vdW-DF-cx run on HfSn3Se8 in P-3m1 (remark: doubtful: it includes the strain energy of another functional's geometry) finished: energy of mixing from SnSe2 and HfSe2 in the P-3m1 structure = 44.57 meV/atom